Calculated properties

[r2SCAN meta-GGA] HfTaCN (space group P3m1), (11-20) surface, 7.7 Å film: work function = 3.93 eV